Ti-Cd compound Ti5Cd (space group P2/m) by DFT-PBEsol => density of states within about 0.4 eV of the Fermi level 1.357 states/eV per atom, highest zone-centre vibration of the computed cell 263.4 cm⁻¹
Y-Zn-Al-Ga compound Y6Zn3AlGa2 (space group Immm), +2.4% uniaxial deformation along [001] by DFT-r2SCAN => density of states within about 0.4 eV of the Fermi level 0.567 states/eV per atom, energy relative to the unstrained cell 4.439 meV/atom, uniaxial stress, positive in tension 2.608 GPa
L12 Pt3In (space group Pm-3m) by optPBE-vdW => density of states within about 0.4 eV of the Fermi level 0.736 states/eV per atom, highest zone-centre vibration of the computed cell 176.5 cm⁻¹
tantalum phosphide Ta3P5 (space group Cmcm), ε_biax = +3% in the (010) plane by DFT-PBEsol (remark: doubtful: it relaxed to a cell whose proportions differ from the given one's by over 8%) => density of states within about 0.4 eV of the Fermi level 0.438 states/eV per atom, energy relative to the unstrained cell 18.73 meV/atom, mean in-plane stress, positive in tension 5.581 GPa
La6PSbSe4 (space group C2/m), at the lattice parameters of La6AsPSe4 by DFT-HSE06 => density of states within about 0.4 eV of the Fermi level 0.367 states/eV per atom
Ca-Mg-Sc-Ag compound CaMg3Sc2Ag6 (space group I4mm) by DFT-PBEsol => density of states within about 0.4 eV of the Fermi level 0.536 states/eV per atom, shear modulus (Hill average) 22.10 GPa, Young's modulus (Hill average) 59.83 GPa, highest zone-centre vibration of the computed cell 234.9 cm⁻¹, energy of mixing from Ca2ScAg3 and Mg2ScAg3 in the P4/mmm structure 11.49 meV/atom, Poisson's ratio (Hill average) 0.354
Co-Mn-Fe compound Co4Mn3Fe (space group Im-3m) by r2SCAN+rVV10 => density of states within about 0.4 eV of the Fermi level 0.661 states/eV per atom, spin polarisation near the Fermi level 53.50 %, largest spin moment on one atom 3.059 μB, energy of mixing from CoFe and CoMn in the Pm-3m structure -10.90 meV/atom
Mg-Cu-Ga compound MgCu2Ga (space group C2/m) by DFT (LDA) => density of states within about 0.4 eV of the Fermi level 0.262 states/eV per atom
Mg-Zn-Zr-Rh compound MgZn3Zr4Rh4 (space group I4mm) by DFT-PBEsol => density of states within about 0.4 eV of the Fermi level 0.609 states/eV per atom
ScTi (space group Pmma) by optB88-vdW => density of states within about 0.4 eV of the Fermi level 1.487 states/eV per atom
Sc-Co-Ir compound Sc8CoIr (space group P-1) by BLYP => density of states within about 0.4 eV of the Fermi level 1.208 states/eV per atom
ZrScRh10 (space group C2/m), -0.75% uniaxial strain along [100] by DFT-PBEsol => density of states within about 0.4 eV of the Fermi level 1.122 states/eV per atom, energy relative to the unstrained cell 0.544 meV/atom, uniaxial stress, positive in tension -1.734 GPa
Ta-V-Pt compound TaV3Pt4 (space group I4/mmm) by r2SCAN+SOC => density of states within about 0.4 eV of the Fermi level 0.720 states/eV per atom, energy of mixing from VPt and TaPt in the P4/mmm structure 5.323 meV/atom
Hf3TaNb2Au2 (space group I4mm) by MS1 => density of states within about 0.4 eV of the Fermi level 0.901 states/eV per atom, energy of mixing from Ta2NbAu and Hf2NbAu in the P4/mmm structure -2.111 meV/atom
calcium cadmium germanide CaCdGe (space group P4/nmm) by WC => density of states within about 0.4 eV of the Fermi level 0.256 states/eV per atom
Ta-Ni-Co-Cu compound TaNiCo3Cu (space group R3m) by DFT-r2SCAN => density of states within about 0.4 eV of the Fermi level 0.831 states/eV per atom, spin polarisation near the Fermi level -43.56 %, highest zone-centre vibration of the computed cell 423.3 cm⁻¹, largest spin moment on one atom 1.635 μB, energy of mixing from TaNiCu4 and TaNiCo4 in the F-43m structure 28.70 meV/atom
S3Se4Sn8Te (space group R3m), at the lattice parameters of Ge8S3Se4Te by DFT-PBEsol (remark: doubtful: it relaxed to a cell whose proportions differ from the given one's by over 8%) => density of states within about 0.4 eV of the Fermi level 0.161 states/eV per atom
Al-Mo-Ni compound Al2MoNi (space group Cmmm) by DFT-PBEsol => density of states within about 0.4 eV of the Fermi level 0.628 states/eV per atom, highest zone-centre vibration of the computed cell 347.4 cm⁻¹
W-Mo-Pt-Al compound WMoPtAl9 (space group P312) by DFT-r2SCAN => density of states within about 0.4 eV of the Fermi level 0.353 states/eV per atom
Al-Ir compound Al2Ir (space group P4/mmm) by DFT (LDA) => density of states within about 0.4 eV of the Fermi level 0.325 states/eV per atom
calcium iron copper oxide Ca3Fe2CuO6 (space group C2/m) by MS-B86bl => density of states within about 0.4 eV of the Fermi level 0.183 states/eV per atom, spin polarisation near the Fermi level -26.24 %, largest spin moment on one atom 3.235 μB
W-Zn-Cd-Al compound W3ZnCd2Al6 (space group Fmmm) by DFT-r2SCAN => density of states within about 0.4 eV of the Fermi level 0.111 states/eV per atom, highest zone-centre vibration of the computed cell 378.7 cm⁻¹, energy of mixing from WZnAl2 and WCdAl2 in the I4/mmm structure 11.63 meV/atom
yttrium manganese iron germanide YMnFeGe2 (space group I-4m2) by DFT-r2SCAN => density of states within about 0.4 eV of the Fermi level 0.584 states/eV per atom, spin polarisation near the Fermi level -26.41 %, largest spin moment on one atom 3.514 μB
L10 IrMn by rSCAN => density of states within about 0.4 eV of the Fermi level 1.112 states/eV per atom, largest spin moment on one atom 3.404 μB